We ran LAK with a full core hole on r²SCAN geometries on an O atom (neighbours Ga at 1.92 Å (which has 4 O), Zn at 1.97 Å (4 O), Zn at 1.99 Å (4 O), Zn at 2.05 Å (4 O); 2.48 Å from the defect) at an O vacancy (charge +2; the missing O was bonded to 1 In and 3 Zn; nearest metals Zn at 2.0 Å, Zn at 2.0 Å, Zn at 2.3 Å, In at 2.4 Å and In at 3.3 Å) in amorphous mixed oxide of indium, gallium and zinc in the atomic proportions 1:1:2 (1 eV broadening, energy scale calibrated to ZnO's measured peak) (remark: such values missed their lab check; a learned potential made the glass; includes a lasting rearrangement of the glass) and found that its O K-edge absorption threshold (taken at a cross-section of 0.25 Mb) is 532.42 eV, its O K-edge XAS intensity-weighted average energy (IWAE, 528–548 eV) is 538.43 eV, its O K-edge XAS peak position (1st of 3 peaks) is 535.9 eV, its energy position of oxygen K-edge XANES peak 2 of 3 is 537.7 eV and its O K-edge XANES peak position (peak 3 of 3) is 544.3 eV. We ran r²SCAN with half a core hole on an O atom (neighbours Ga at 1.84 Å (which has 4 O), Ga at 1.85 Å (5 O), Zn at 2.09 Å (4 O)) in amorphous GaZnO_x (Ga/Zn = 2/1) (defect-free, quenched sample 4, 1 eV broadening, energy scale calibrated to ZnO's measured peak) (remark: such values missed their lab check; a learned potential made the glass) and found that its O K-edge absorption threshold (taken at a cross-section of 0.25 Mb) is 532.48 eV, its O K-edge XAS intensity-weighted average energy (IWAE, 528–548 eV) is 539.15 eV, its O K-edge XAS peak position (1st of 3 peaks) is 536.9 eV, its energy position of oxygen K-edge XANES peak 2 of 3 is 539.4 eV and its O K-edge XANES peak position (peak 3 of 3) is 545.3 eV. We ran r²SCAN with half a core hole on a random O atom in amorphous InGaO_x (In/Ga = 3/1) (defect-free) (remark: such values missed their lab check; a learned potential made the glass) and found that its photon energy at which the O K-edge absorption cross-section rises to 0.25 Mb (mean of 64 sites, 1 eV broadening, calibrated on the experimental ZnO peak) is 531.79 eV, its min E<sub>onset</sub> of the O K edge (64 sites, σ<sub>abs</sub> = 0.25 Mb, broadening 1 eV, aligned to exp. ZnO peak) is 530.86 eV, its highest O K-edge XAS onset energy among 64 sites (at a cross section of 0.25 Mb, broadened by 1 eV, aligned to the experimental ZnO peak) is 532.90 eV, its standard deviation (1σ) of the O K-edge absorption onset over 64 sites is 0.46 eV, its site-averaged oxygen K-edge X-ray absorption onset for the 12 atoms bound to 2 indium and 1 gallium (taken at 0.25 Mb after 1 eV broadening and calibration to the experimental peak of ZnO) is 531.71 eV and its site-averaged oxygen K-edge X-ray absorption onset for the 6 atoms bound to 2 indium and 2 gallium (taken at 0.25 Mb after 1 eV broadening and calibration to the experimental peak of ZnO) is 532.22 eV. We ran LAK with a full core hole on r²SCAN geometries on an O atom (neighbours Ga at 1.83 Å (which has 4 O), Zn at 1.95 Å (4 O), Zn at 2.04 Å (4 O), Zn at 2.10 Å (5 O)) in amorphous Ga-Zn oxide (Ga:Zn = 1:5) (defect-free, quenched sample 2, 1 eV broadening, energy scale calibrated to ZnO's measured peak) (remark: such values missed their lab check; a learned potential made the glass) and found that its O K-edge absorption threshold (taken at a cross-section of 0.25 Mb) is 532.35 eV, its O K-edge XAS intensity-weighted average energy (IWAE, 528–548 eV) is 539.00 eV, its O K-edge XAS peak position (1st of 4 peaks) is 535.1 eV, its energy position of oxygen K-edge XANES peak 2 of 4 is 537.1 eV, its O K-edge XANES peak position (peak 3 of 4) is 542.4 eV and its energy of the 4th of 4 peaks in the oxygen K-edge X-ray absorption spectrum is 546.1 eV. We ran LAK with a full core hole on r²SCAN geometries on an O atom (neighbours Zn at 1.85 Å (which has 3 O), Zn at 1.94 Å (4 O), Zn at 1.99 Å (5 O), Zn at 2.48 Å (5 O)) in amorphous GaZnO_x (Ga/Zn = 1/2) (defect-free, quenched sample 4, 1 eV broadening, energy scale calibrated to ZnO's measured peak) (remark: such values missed their lab check; a learned potential made the glass) and found that its O K-edge absorption threshold (taken at a cross-section of 0.25 Mb) is 531.37 eV, its O K-edge XAS intensity-weighted average energy (IWAE, 528–548 eV) is 538.54 eV, its O K-edge XAS peak position (1st of 4 peaks) is 533.3 eV, its energy position of oxygen K-edge XANES peak 2 of 4 is 534.8 eV, its O K-edge XANES peak position (peak 3 of 4) is 539.5 eV and its energy of the 4th of 4 peaks in the oxygen K-edge X-ray absorption spectrum is 542.1 eV. We ran r²SCAN with a full core hole on an O atom (neighbours Ga at 1.86 Å (which has 4 O), Ga at 1.93 Å (4 O), Ga at 1.97 Å (4 O); 1.86 Å from the defect) at an O vacancy (charge +2; the missing O was bonded to 2 Ga and 1 Zn; nearest metals Ga at 2.0 Å, Ga at 2.4 Å, Zn at 2.7 Å, Ga at 3.5 Å and Ga at 3.7 Å) in amorphous GaZnO_x (Ga/Zn = 1/1) (1 eV broadening, energy scale calibrated to ZnO's measured peak) (remark: such values missed their lab check; a learned potential made the glass) and found that its O K-edge absorption threshold (taken at a cross-section of 0.25 Mb) is 532.38 eV, its O K-edge XAS intensity-weighted average energy (IWAE, 528–548 eV) is 538.68 eV, its O K-edge XAS peak position (1st of 3 peaks) is 533.4 eV, its energy position of oxygen K-edge XANES peak 2 of 3 is 538.5 eV and its O K-edge XANES peak position (peak 3 of 3) is 544.5 eV. We ran r²SCAN with a full core hole on the O atom (of those within 4 Å) whose 1s level changes most at an O vacancy (charge +2) in amorphous In-Ga-Zn oxide (In:Ga:Zn = 5:1:6) (remark: such values missed their lab check; a learned potential made the glass; some sites aren't minima in HSE06; some sites include a lasting rearrangement of the glass) and found that its mean O K-edge NEXAFS onset of the 5 sites having 1 In, 1 Ga and 2 Zn as bonded neighbours (threshold of 0.25 Mb, spectra broadened by 1 eV and calibrated to the experimental peak of ZnO) is 531.72 eV, its site-averaged oxygen K-edge X-ray absorption onset for the 5 atoms bound to 1 indium and 3 zinc (taken at 0.25 Mb after 1 eV broadening and calibration to the experimental peak of ZnO) is 531.62 eV, its site-averaged O K-edge XANES centroid (28 sites, range 528–548 eV, broadening 1 eV, aligned to the experimental ZnO peak) is 538.36 eV, its centre of gravity of the oxygen K-edge X-ray absorption from 528 to 548 eV, with 1 eV broadening and the energy scale set by the measured ZnO peak, smallest of 28 site values is 537.74 eV, its O K-edge XANES centroid energy (max. of 28 sites, range 528–548 eV, broadening 1 eV, calibrated to the expt. ZnO peak) is 538.98 eV and its O K-edge NEXAFS centroid variability between sites (1 SD, n = 28) is 0.26 eV. We ran r²SCAN with half a core hole on an O atom (of a hydroxyl; neighbours Ga at 2.02 Å (which has 5 O), Ga at 2.06 Å (5 O), Zn at 2.06 Å (5 O); H at 0.985 Å; 0.98 Å from the defect) at interstitial H (charge +1; as a hydroxyl; nearest metals Ga at 2.6 Å, Zn at 2.6 Å, Ga at 2.6 Å, Ga at 2.9 Å and Ga at 3.3 Å) in amorphous mixed oxide of indium, gallium and zinc in the atomic proportions 2:3:1 (1 eV broadening, energy scale calibrated to ZnO's measured peak) (remark: such values missed their lab check; a learned potential made the glass) and found that its O K-edge absorption threshold (taken at a cross-section of 0.25 Mb) is 534.22 eV, its O K-edge XAS intensity-weighted average energy (IWAE, 528–548 eV) is 540.68 eV, its O K-edge XAS peak position (1st of 3 peaks) is 537.7 eV, its energy position of oxygen K-edge XANES peak 2 of 3 is 539.6 eV and its O K-edge XANES peak position (peak 3 of 3) is 543.1 eV. When an O atom (of a hydroxyl; neighbours Ga at 1.97 Å (which has 4 O), In at 2.16 Å (5 O), Zn at 2.35 Å (5 O); H at 0.994 Å; 0.99 Å from the defect) at interstitial H (charge +1; as a hydroxyl; nearest metals Ga at 2.3 Å, In at 2.5 Å, Ga at 2.8 Å, In at 2.9 Å and Zn at 3.0 Å) in amorphous mixed oxide of indium, gallium and zinc in the atomic proportions 5:1:3 (1 eV broadening, energy scale calibrated to ZnO's measured peak) is calculated with r²SCAN with half a core hole (remark: such values missed their lab check; a learned potential made the glass; includes a lasting rearrangement of the glass), the O K-edge absorption threshold (taken at a cross-section of 0.25 Mb) is 533.79 eV, the O K-edge XAS intensity-weighted average energy (IWAE, 528–548 eV) is 540.04 eV, the O K-edge XAS peak position (1st of 2 peaks) is 537.8 eV and the energy position of oxygen K-edge XANES peak 2 of 2 is 539.5 eV. We ran LAK with a full core hole on r²SCAN geometries on an O atom (neighbours Ga at 1.82 Å (which has 4 O), Zn at 1.94 Å (4 O), Zn at 1.96 Å (4 O)) in InGaZnO<sub>4</sub> (amorphous, low density, 5.24 g/cm³) (defect-free, quenched sample 7, 1 eV broadening, energy scale calibrated to ZnO's measured peak) (remark: such values missed their lab check; a learned potential made the glass) and found that its O K-edge absorption threshold (taken at a cross-section of 0.25 Mb) is 532.05 eV, its O K-edge XAS intensity-weighted average energy (IWAE, 528–548 eV) is 538.47 eV, its O K-edge XAS peak position (1st of 3 peaks) is 535.5 eV, its energy position of oxygen K-edge XANES peak 2 of 3 is 537.9 eV and its O K-edge XANES peak position (peak 3 of 3) is 545.6 eV. We ran LAK with a full core hole on r²SCAN geometries on an O atom (neighbours Zn at 1.98 Å (which has 5 O), In at 2.06 Å (5 O), In at 2.11 Å (5 O)) in amorphous In-Ga-Zn oxide (In:Ga:Zn = 4:1:1) (defect-free, quenched sample 7, rearranged to a lower form, 1 eV broadening, energy scale calibrated to ZnO's measured peak) (remark: such values missed their lab check; a learned potential made the glass) and found that its O K-edge absorption threshold (taken at a cross-section of 0.25 Mb) is 531.20 eV, its O K-edge XAS intensity-weighted average energy (IWAE, 528–548 eV) is 538.32 eV, its O K-edge XAS peak position (1st of 3 peaks) is 533.8 eV, its energy position of oxygen K-edge XANES peak 2 of 3 is 537.8 eV and its O K-edge XANES peak position (peak 3 of 3) is 541.0 eV. We ran r²SCAN with half a core hole on an O atom (neighbours Ga at 1.83 Å (which has 4 O), In at 2.08 Å (5 O), In at 2.22 Å (6 O)) in amorphous InGaO_x (In/Ga = 1/1) (defect-free, quenched sample 5, 1 eV broadening, energy scale calibrated to ZnO's measured peak) (remark: such values missed their lab check; a learned potential made the glass) and found that its O K-edge absorption threshold (taken at a cross-section of 0.25 Mb) is 531.63 eV, its O K-edge XAS intensity-weighted average energy (IWAE, 528–548 eV) is 538.81 eV, its O K-edge XAS peak position (1st of 5 peaks) is 533.1 eV, its energy position of oxygen K-edge XANES peak 2 of 5 is 534.4 eV, its O K-edge XANES peak position (peak 3 of 5) is 536.3 eV and its energy of the 4th of 5 peaks in the oxygen K-edge X-ray absorption spectrum is 539.1 eV. When an O atom (neighbours Ga at 1.83 Å (which has 5 O), Ga at 1.93 Å (5 O), In at 2.16 Å (6 O)) in amorphous InGaO_x (In/Ga = 1/2) (defect-free, quenched sample 6, 1 eV broadening, energy scale calibrated to ZnO's measured peak) is calculated with r²SCAN with half a core hole (remark: such values missed their lab check; a learned potential made the glass), the O K-edge absorption threshold (taken at a cross-section of 0.25 Mb) is 532.47 eV, the O K-edge XAS intensity-weighted average energy (IWAE, 528–548 eV) is 539.13 eV, the O K-edge XAS peak position (1st of 3 peaks) is 535.9 eV, the energy position of oxygen K-edge XANES peak 2 of 3 is 538.7 eV and the O K-edge XANES peak position (peak 3 of 3) is 543.2 eV. We ran r²SCAN with a full core hole on an O atom (neighbours Ga at 1.84 Å (which has 4 O), Zn at 2.14 Å (6 O), In at 2.27 Å (5 O), In at 2.31 Å (6 O); 3.29 Å from the defect) at an O vacancy (charge +2; the missing O was bonded to 2 In, 1 Ga and 1 Zn; nearest metals Zn at 2.5 Å, In at 2.8 Å, Ga at 2.8 Å, In at 3.3 Å and In at 3.5 Å) in amorphous mixed oxide of indium, gallium and zinc in the atomic proportions 3:2:1 (1 eV broadening, energy scale calibrated to ZnO's measured peak) (remark: such values missed their lab check; a learned potential made the glass; includes a lasting rearrangement of the glass) and found that its O K-edge absorption threshold (taken at a cross-section of 0.25 Mb) is 531.39 eV, its O K-edge XAS intensity-weighted average energy (IWAE, 528–548 eV) is 538.63 eV, its O K-edge XAS peak position (1st of 3 peaks) is 532.7 eV, its energy position of oxygen K-edge XANES peak 2 of 3 is 535.5 eV and its O K-edge XANES peak position (peak 3 of 3) is 540.4 eV. When an O atom (of a hydroxyl; neighbours Ga at 1.86 Å (which has 4 O), Zn at 2.02 Å (5 O); H at 0.969 Å; 0.97 Å from the defect) at interstitial H (charge +1; as a hydroxyl; nearest metals Ga at 2.3 Å, Zn at 2.5 Å, Ga at 2.5 Å, Ga at 2.5 Å and Zn at 2.8 Å) in amorphous mixed oxide of indium, gallium and zinc in the atomic proportions 1:4:1 (1 eV broadening, energy scale calibrated to ZnO's measured peak) is calculated with LAK with a full core hole on r²SCAN geometries (remark: such values missed their lab check; a learned potential made the glass), the O K-edge absorption threshold (taken at a cross-section of 0.25 Mb) is 534.05 eV, the O K-edge XAS intensity-weighted average energy (IWAE, 528–548 eV) is 539.51 eV, the O K-edge XAS peak position (1st of 3 peaks) is 536.0 eV, the energy position of oxygen K-edge XANES peak 2 of 3 is 539.5 eV and the O K-edge XANES peak position (peak 3 of 3) is 543.2 eV. We ran r²SCAN with half a core hole on an O atom (neighbours Zn at 1.96 Å (which has 4 O), Zn at 1.99 Å (4 O), In at 2.17 Å (6 O), Zn at 2.21 Å (5 O)) in amorphous InZnO_x (In/Zn = 1/2) (defect-free, quenched sample 1, 1 eV broadening, energy scale calibrated to ZnO's measured peak) (remark: such values missed their lab check; a learned potential made the glass) and found that its O K-edge absorption threshold (taken at a cross-section of 0.25 Mb) is 531.30 eV, its O K-edge XAS intensity-weighted average energy (IWAE, 528–548 eV) is 538.53 eV, its O K-edge XAS peak position (1st of 3 peaks) is 535.4 eV, its energy position of oxygen K-edge XANES peak 2 of 3 is 537.4 eV and its O K-edge XANES peak position (peak 3 of 3) is 541.6 eV.